- NiNb4 in C2/m, on the lattice of WNb4: DFT (r2SCAN) mean distance to the nearest neighbour 2.762 Å, mean distance from the Ni site to its 8 nearest neighbours 2.822 Å
- BaLaP2O8 in P-3m1, at the lattice parameters of BaScP2O8: DFT-PBEsol mean distance to the nearest neighbour 1.683 Å, mean distance from the La site to its 6 nearest neighbours 2.293 Å
- Sn3Br4I2 in P-3m1, +2% equibiaxial strain in (0001), other strain components zero: r²SCAN+rVV10 mean distance to the nearest neighbour 3.059 Å, shortest distance from Br to its first shell of neighbours 3.014 Å, longest distance from Br to its first shell of neighbours 3.024 Å
- Li8Pb in I4/mmm, on the lattice of Li8Ge: DFT-PBEsol mean distance to the nearest neighbour 2.761 Å, mean distance from the Pb site to its 12 nearest neighbours 2.886 Å
- ScGaAlN3 in P3m1, applied [0001]–[11-20] shear of +3.6%: DFT-PBEsol mean distance to the nearest neighbour 2.077 Å, shortest distance from Sc to its first shell of neighbours 2.159 Å, longest distance from Sc to its first shell of neighbours 2.207 Å
- Rb2PtC6N6 in P-31m, at the lattice parameters of K2PtC6N6: DFT-PBEsol mean distance to the nearest neighbour 1.448 Å, mean distance from the Rb site to its 6 nearest neighbours 2.869 Å
- GePtS3Se in Pm, on the lattice of ZrPtS3Se: r²SCAN+rVV10 mean distance to the nearest neighbour 2.391 Å, mean distance from the Ge site to its 8 nearest neighbours 2.714 Å
- MoSeTe in Pm, -1.5% biaxial strain in the (001) plane, other dimensions held: r²SCAN+D3(BJ) mean distance to the nearest neighbour 2.614 Å, shortest distance from Mo to its first shell of neighbours 2.513 Å, longest distance from Mo to its first shell of neighbours 2.841 Å